Within r²SCAN+rVV10, the band of the O-H stretch of OH bonded to Si (the lower in wavenumber of 2 such; one mode per cell) at the reacting site after the step O-Hf(C5H5)(NMe2)2* → O-HfH(C5H5)(NMe2)* + MeN=CH2 (earlier: HfCp(NMe2)3 binds at O-H and loses NMe2 as HNMe2) on SiO₂(101) (α-cristobalite, 4.9 single silanols/nm²) (cell area 1.6 nm²) (remark: the product may have lower forms) is found to have an average bond length for the stretching mode of 0.975 angstrom and a Cartesian interatomic force constant along the bond of 42.1 eV/Å².
The etch step (*Si)GeH(OH)2 + H2O(g) → *SiH + GeH(OH)3(g) (H2O breaking the last Ge-Si back bond) on Si(111), with one H on each top Si atom (1.15 nm² cell) was studied in RPBE//r²SCAN+rVV10 (remark: not checked against measurements), where its ΔE_ads before reaction (negative if bound) equals -0.10 eV, its ΔEr from isolated reactants to desorbed products equals -0.14 eV, its ΔE from separated reactants to adsorbed products, prior to desorption equals 0.00 eV and its energy of the desorbed gaseous product relative to its adsorbed state equals -0.14 eV.
An inhibitor layer of chlorotrimethylsilane (bound by SiMe3Cl + H* → SiC3H9* + HCl) on a-HfO₂ (6.7 OH/nm²) (inhibitor coverage 0.8 nm⁻² (molecules), 1.19 nm² cell) was studied in r²SCAN+rVV10 (remark: one patch of a glass that a learned potential made), where its vacuum-aligned highest occupied level of the slab equals -5.68 eV and its vacuum-referenced conduction band minimum (CBM) of the slab equals -1.34 eV.
Tricarbonyl(trimethylenemethane)ruthenium adsorbed on a full inhibitor layer of thiophene (bound by thiophene → C4H4S*; 2.5 per nm²) on bare Ru(0001) slab (1.57 nm² supercell) was studied in r²SCAN+rVV10 (remark: not checked against measurements), where its molecular ΔE_ads (negative for binding) equals -0.86 eV.
Within ωB97M-V//ωB97X-D3(BJ), the gas-phase dissociation ZnEt(OMe)⁻ → ZnEt⁻ + OCH3 (remark: not checked against measurements; the ion is at best metastable) is found to have an energy of dissociation at 0 K of 2.70 eV.
the reaction SiCl2CH2CHCH2* → CH2CHCH2* + SiCl2* on Co/Si-terminated CoSi(100) was studied in r²SCAN+rVV10//rev-vdW-DF2 (remark: not checked against measurements; the slab's lower magnetic state isn't used), where its reaction energy with each species adsorbed separately equals 0.23 eV.
Within ωB97X-D3(BJ), the reactant complex of the gas-phase abstraction Ru(dmbd)(CO)3 + CH3 → Ru(CH3C(CH2)C(CH2)CH2)(CO)3 + CH4 (doublet; dmbd: 2,3-dimethylbutadiene) is found to have a relative entropy at 298 K and 1 bar (vs. separated reactants) of -103.5 J/(mol K), a sum of Hirshfeld atomic charges Σq over the fragment from reactant 1 of -0.01 e and a net spin population on the first reactant fragment of 0.04.
An O atom (bonded to 3 In and 1 Zn; 2.86 Å from the defect) at an O vacancy holding one H (charge -1; as H on metal; the missing O was bonded to 1 In and 3 Zn; nearest metals Zn at 1.6 Å, Zn at 1.8 Å, In at 2.0 Å, Zn at 2.2 Å and Zn at 3.1 Å) in amorphous phase of In-Ga-Zn-O with 5:1:6 cation stoichiometry was studied in LAK on r²SCAN geometries (remark: such values missed their lab check; a learned potential made the glass; it may ionize in a larger cell; metals trap two of the electrons, and in HSE06 such forms are almost never as stable as charge +1; the sign means little, as η is near 1), where its ¹⁷O quadrupole coupling constant (C_Q) equals -1.16 MHz.